Calculated properties

Crystal, Symmetry, Case, Method, Remark, Result
aqueous Al-As scission with H3PO4 as the etching species (AlCl2(H2O)-AsH2 cluster for AlAs), -, "3 further explicit waters, etchant at 1 mol/L, a path on which the metal first binds the new group", PBE0-D3(BJ)/SMD//B3LYP-D4, "this method missed its lab check; the change with temperature is unreliable; the metal has fewer neighbors than in many solids, so may react far more easily than its film; the metal may hold too few waters; ωB97M-V's barriers on metals are below measured ones", log10 of the per-bond transition state theory rate in s⁻¹ at 80 °C in 1 M etchant 5.3; log10 of the per-bond transition state theory rate in s⁻¹ at 160 °C in 1 M etchant 6.6
amorphous InGaZn4O7 capped with amorphous Al2O3, -, Al atom (bonded to 4 O at 1.70 to 1.94 Å; 3.1 Å from the defect's centre; 0.3 Å into the amorphous InGaZn4O7 from the interface) at an O vacancy (charge +2; 1.0 Å into the amorphous InGaZn4O7 from the interface) in a stack, HSE06 ΔSCF, atoms' shifts narrowly missed their lab check; one small model of the interface; includes a wider rearrangement of the stack; the frozen core made Al's shifts 12% off in test molecules; includes this model's interface dipole, "Al 2p core-electron binding energy shift (ΔCEBE), zeroed at the interior average of the amorphous Al2O3 film without the defect 0.27 eV"
zinc blende GaAs, #216, "As-site vacancy next to a Se dopant on an As site, net spin 1 μB at charge +1 and 0 μB at charge 0", HISS, one charge is never the lowest (negative U); such values missed their lab check, "Eem for electron capture at q = +1 (vertical, if radiative) 0.62 eV; vertical photoionization energy for hole emission from charge state +1 1.10 eV"
unmodified iridium (111), -, "ordered monolayer of the phosphonic acid C11H23O3P (R-PO(OH)2 → RPO3H* + ½ H2, R = undec-10-enyl), 3.93 molecules per nm², 1 per cell", rev-vdW-DF2, not checked against measurements; a thicker slab probably binds a little more strongly, "per-molecule reaction energy ΔEr (from the uncoated surface and gaseous reactant, ΔEr < 0 favorable) -2.08 eV; grafting energy per unit area from the vapour onto the ungrafted surface (negative = favourable) -8.2 eV/nm²"
4H-SiC, #186, "H at an interstitial site next to a Ti dopant on a Si site, 4H polytype, charge +1, on the Si site with 4 C at 1.88 to 1.89 Å, atom: Si with 4 C at 1.84 to 1.98 Å and 1 Ti at 2.57 Å, 2.6 Å from the defect", r2SCAN, -, ground-state q_Bader(Si) 2.69 e; Bader charge difference Δq of Si (defective minus pristine crystal) -0.04 e
hexagonal GaN, -, "Ge dopant on a Ga site next to a Ca dopant on a Ga site, charge +1, spin 1/2, about C1 symmetry, nucleus: Ga with 4 N at 1.92 to 1.96 Å, 1.96 Å from the atom with the most spin, the higher in isotropic coupling's size of 2 such", HSE06, the isotropic part lacks core polarization, isotropic hyperfine parameter a(⁶⁹Ga) -98.1 MHz; ⁶⁹Ga anisotropic hyperfine parameter b (A∥ = a + 2b) 1.34 MHz
"Si dangling bond (backed by one Ge, one O and one Si) with added O near the interface of HfO2/SiO2 on Si0.5Ge0.5(001) strained to Si", -, "0.6 Å into the Si0.5Ge0.5 from interface 1, the upper (001) face of Si0.5Ge0.5 against SiO2", r2SCAN, one site in one model; shallow levels aren't counted; a lower structure may be missing; the passivant also bonds to other atoms, stable charge from the valence band maximum to the conduction band minimum of Si0.5Ge0.5 -1 e
tetragonal Ru2Al3, #139, "V_Al–S complex, the lowest of the inequivalent Al sites, S next to 4 Ru and 5 Al", r2SCAN, "rough, from a coarse k-mesh", Ω_rel -0.2 Å3
clean β-Ga2O3(010) slab, -, "C atom (in C2H5; bonded to 3 H and C) of reacted AlEt3 (split into C4H10Al (on Ga and O) and C2H5 (on Ga)), coverage 0.73 per nm²", r2SCAN ΔSCF on r2SCAN+rVV10 geometries, "its lab check passed, but had no case like this; the surface is metastable, as it has a lower form; other products may be lower", BE(C 1s) relative to E_vac of the surface prior to adsorption (single-line experimental calibration) 290.42 eV
"freestanding Hf0.5Zr0.5O2 membrane with (001) faces and 6 cation layers, derived from the monoclinic P21/c polymorph", -, "Hf and Zr in alternate planes, 2×1 cell, bare, doped with 2 Sc for Hf and 1 O vacancy per 53 Å² cell, dopants in the middle layers", one-shot HSE06 on r2SCAN+rVV10 orbitals and geometries, not checked against measurements; the k-mesh can miss a band edge, ionisation energy at the face with the higher vacuum level before doping 8.28 eV; vacuum level minus VBM at the face whose vacuum level was lower before doping 8.11 eV; EA on the side with the higher vacuum level before dopant incorporation 3.39 eV; electron affinity at the face with the lower pre-doping vacuum level 3.21 eV; calculated energy band gap (counting any surface states) 4.89 eV
interstitial H near the interface of amorphous HfO2 on amorphous SiO2, -, "1.8 Å into the amorphous HfO2 from interface 1, bonded to 1 O at charge +1, bonded to 2 Hf at charge -1", HISS, "one site in one model; a metastable level in HSE06; the H stays a proton, with its electrons on the stack's own atoms; not converged with the cell's size; the same calculation in HSE06 missed its lab check", "ε(0/-1) − E_VBM, a-HfO2 3.55 eV"
cubic GaSb, -, "Sb-site vacancy next to Ga on the Sb site, charge -1, atom: Ga with 4 Ga at 2.41 to 2.47 Å, part of the defect", r2SCAN, -, ground-state q_Bader(Ga) 0.00 e; Bader charge difference Δq of Ga (defective minus pristine crystal) -0.31 e
gaseous ReCl3, -, name: rhenium trichloride, binary-encounter-Bethe (BEB) theory on G0W0 levels//ωB97X-D3(BJ), not checked against measurements, maximum total ionisation cross section by electron impact 15.8 Å²; peak position of the electron-impact ionization cross section 68 eV
aqueous cleavage of the Si-C bond of SiF3-CH2SiH3 (a cluster model of SiC or SiCO) by water (helped by ethylenediamine), -, "3 further explicit waters, etchant at 1 mol/L, associative path", B3LYP-D4/C-PCM, this method missed its lab check, rise in G at 25 °C evaluated between the same two points as the ωB97M-V barrier 149.0 kJ mol⁻¹
non-crystalline In–Ga–Zn oxide with [In]:[Ga]:[Zn] = 5:1:3, -, "H atom (neighbours Zn at 1.77 Å (which has 3 O), In at 1.84 Å (5 O); nearest O at 2.33 and 2.55 Å) at an O vacancy holding one H (charge -1; as H on metal; the missing O was bonded to 4 In; nearest metals In at 1.7 Å, In at 1.8 Å, In at 2.2 Å, In at 2.4 Å and Zn at 3.2 Å)", r2SCAN, "such values missed their lab check, which had only other elements; a learned potential made the glass; it may ionize in a larger cell; metals trap two of the electrons, and in HSE06 such forms are almost never as stable as charge +1", ²H quadrupole coupling constant C_Q 0.043 MHz; electric field gradient asymmetry parameter 0.51
an interstitial O2 molecule in amorphous In-Zn oxide (In:Zn = 1:2), -, "mean over sites beside voids, Fermi level at the conduction band minimum, against O2 gas", HISS, "a learned potential made the glass; not checked against measurements, and a related check on crystals missed; without dispersion", E_f (q = 0) 1.50 eV
non-crystalline In–Ga–Zn oxide with [In]:[Ga]:[Zn] = 3:1:1, -, "O atom (of a hydroxyl; neighbours Ga at 1.92 Å (which has 6 O), Zn at 2.03 Å (5 O), In at 2.59 Å (6 O); H at 0.984 Å; 0.98 Å from the defect) at interstitial H (charge +1; as a hydroxyl; nearest metals Ga at 2.4 Å, Zn at 2.4 Å, Zn at 2.7 Å, In at 3.0 Å and In at 3.2 Å)", HSE06 on r2SCAN geometries, "such values missed their lab check; a learned potential made the glass; the sign means little, as η is near 1", nuclear quadrupole coupling constant C_Q of ¹⁷O 6.29 MHz; electric field gradient asymmetry parameter 0.89
underdense amorphous InGaZnO4 of density 4.75 g/cm³, -, "In atom (bonded to 5 O; 3.94 Å from the defect) at interstitial H (charge -1; as a hydroxyl; nearest metals In at 2.5 Å, Zn at 2.7 Å, Zn at 2.7 Å, In at 3.6 Å and Ga at 3.6 Å)", r2SCAN, "not checked against measurements; a learned potential made the glass; metals trap two of the electrons, and in HSE06 such forms are almost never as stable as charge +1; without the cell's charged background, about 0.2 eV higher per unit of positive charge; with the core hole its sign may differ", initial-state contribution to the In 1s binding energy shift from the average over In atoms in the defect-free film -0.40 eV; change in the atom's initial-state In 1s binding energy on introducing the defect -0.13 eV
beta-Si3N4, P63/m, "interstitial Ta, net spin 2 μB at charge +3 and 3 μB at charge +2", DD-r2SCAN, -, offset ΔQ of the potential energy curve minima for charge states +3 and +2 0.62 amu^½ Å; maximum atomic displacement between charge states +3 and +2 0.04 Å
decomposition of SiH4* to SiH3* + H* over Ni/Si-terminated NiSi(111) in the presence of coadsorbed CH2CHCH2 (1.7 nm⁻²), -, 1.16 nm² cell, r2SCAN+rVV10//rev-vdW-DF2, the same calculation in rev-vdW-DF2 missed its lab check on clean surfaces' barriers; it may split as it lands, "ETS − EIS, with the adsorbed reactant as initial state 0.11 eV"
amorphous In-Zn-O with In:Zn = 2:1, -, "In atom (bonded to 4 O; 2.90 Å from the defect) at interstitial H (charge -1; as a hydroxyl; nearest metals Zn at 2.1 Å, Zn at 2.4 Å, In at 2.7 Å, In at 2.8 Å and In at 2.9 Å)", r2SCAN, "not checked against measurements; a learned potential made the glass; it may ionize in a larger cell; metals trap two of the electrons, and in HSE06 such forms are almost never as stable as charge +1; without the cell's charged background, about 0.2 eV higher per unit of positive charge; with the core hole its sign may differ", initial-state contribution to the In 1s binding energy shift from the average over In atoms in the defect-free film 0.39 eV; change in the atom's initial-state In 1s binding energy on introducing the defect 0.04 eV
gaseous Cu(hfac)2, -, name: bis(hexafluoroacetylacetonato)copper, binary-encounter-Bethe (BEB) theory on Hartree-Fock orbitals with an ωB97M-V threshold, not checked against measurements, 70 eV total electron ionisation (EI) cross-section 28.5 Å²; 100 eV total electron ionisation (EI) cross-section 31.0 Å²; 200 eV total electron ionisation (EI) cross-section 28.9 Å²; 500 eV total electron ionisation (EI) cross-section 19.4 Å²; 1000 eV total electron ionisation (EI) cross-section 12.5 Å²
H interstitial in 1:2:4 (Ga:Sn:Zn) amorphous Ga-Sn-Zn oxide, -, "charge -1, as a hydroxyl whose O is bonded to Zn at 1.96 Å, Sn at 2.20 Å, Zn at 2.32 Å, with the next O 2.19 Å from H", r2SCAN, a learned potential made the glass; this method's wavenumbers just missed their lab check, harmonic O–H stretch wavenumber 3523 cm-1; length of the O–H bond 0.978 Å; Bader charge of the hydrogen atom 0.60 e
a single Pd adatom at an A step (with a square microfacet) of Au(111), -, -, transition-state theory on RPBE with r2SCAN+rVV10's prefactor, the same calculation in r2SCAN+rVV10 missed its lab check on barriers, hop frequency per pathway for crossing the descending step at 25 °C 63000 s⁻¹; hop frequency per pathway for crossing the descending step at 100 °C 2.1e+06 s⁻¹; hop frequency per pathway for crossing the descending step at 250 °C 1.1e+08 s⁻¹; hop frequency per pathway for crossing the descending step at 400 °C 1e+09 s⁻¹
the aqueous equilibrium [Co(C2H7NO)(H2O)4]³⁺ ⇌ [Co(C2H6NO)(H2O)4]²⁺ + H⁺, -, "ligand, in any protonation state: ethanolamine", LC-ωPBE-D3(BJ)/SMD//B3LYP-D4 with no outer waters and a literature proton hydration energy, the same calculation in ωB97M-V/SMD missed its lab check; the method's mean absolute error on like measurements is 4.1 log units, pKa value at 25 °C -3.6
reaction of adsorbed HCOOH with adsorbed F to give adsorbed HCOO and adsorbed HF on Rh(111) pre-covered with 9.9 F atoms per nm², -, 1.01 nm² cell, harmonic transition-state theory on optB88-vdW//rev-vdW-DF2, "the same calculation in rev-vdW-DF2 missed its lab check on clean surfaces' barriers; only an estimate, as no saddle converged", log10 of the forward rate constant in site⁻¹ s⁻¹ at 200 °C and unit coverages 6.8; log10 of the forward rate constant in site⁻¹ s⁻¹ at 300 °C and unit coverages 7.7; log10 of the forward rate constant in site⁻¹ s⁻¹ at 400 °C and unit coverages 8.4
gaseous [CuI]2, -, name: copper monoiodide dimer, G0W0@ωB97X-D3(BJ)//ωB97X-D3(BJ), not checked against measurements, "negative of the energy of occupied level 13 relative to vacuum, counted from the highest, degenerate levels grouped 12.3 eV; negative of the energy of occupied level 14 relative to vacuum, counted from the highest, degenerate levels grouped 20.8 eV"
non-crystalline In–Ga–Zn oxide with [In]:[Ga]:[Zn] = 1:2:1, -, "O atom (of a hydroxyl; neighbours Ga at 1.93 Å (which has 4 O), Zn at 1.98 Å (4 O), In at 2.43 Å (6 O); H at 0.985 Å; 0.99 Å from the defect) at an O vacancy holding two H (charge +2; as one H on metal and a hydroxyl; the missing O was bonded to 2 Ga and 1 Zn; nearest metals Ga at 1.6 Å, Zn at 2.7 Å, Ga at 2.8 Å, Ga at 2.8 Å and Ga at 3.1 Å)", r2SCAN, "not checked against measurements; a learned potential made the glass; without the cell's charged background, about 0.2 eV higher per unit of positive charge; with the core hole its sign may differ", initial-state contribution to the O 1s binding energy shift from the average over O atoms in the defect-free film 1.32 eV; change in the atom's initial-state O 1s binding energy on introducing the defect 2.01 eV
trigonal Nb2N, #162, "Sb dopant on a N site, the lowest of the inequivalent sites, rich limits set by the pure elements or spontaneous vacancies, ignoring other compounds", RPBE on r2SCAN geometries, not checked against measurements, heat of solution of bulk antimony at the Nb-rich limit 5.60 eV; heat of solution of bulk antimony at the N-rich limit 8.03 eV
C-type Y2O3, -, "H at an interstitial site next to a Ge dopant on an Y site, charge -1, spin 1/2, on the Y site with 6 O at a mean 2.28 Å, about C1 symmetry, nucleus: Y with 6 O at 2.13 to 2.37 Å, 3.42 Å from the atom with the most spin", r2SCAN on HSE06 geometries, this charge is never the stable one, site spin magnetisation (Voronoi-cell integration) 0.037 electrons
extra calcium atom in phosphosilicate glass with a 1:8 P-to-Si ratio, -, mean over cells' lowest sites, HSE06 on r2SCAN geometries, not checked against measurements; the glass is a bond-switching model, (0/+2) thermodynamic transition level above the valence band edge 3.64 eV
H interstitial in 1:1:1 (In:Sn:Zn) amorphous In-Sn-Zn oxide, -, mean over samples, HSE06 + transition-state theory with r2SCAN prefactors, "a learned potential made the glass; the activation energy is too high, to judge by measurements on In-Ga-Zn oxides", log₁₀(D / cm² s⁻¹) in charge state +1 at 100 °C -19.3; log₁₀(D / cm² s⁻¹) in charge state +1 at 200 °C -15.6; log₁₀(D / cm² s⁻¹) in charge state +1 at 300 °C -13.2; log₁₀(D / cm² s⁻¹) in charge state +1 at 400 °C -11.5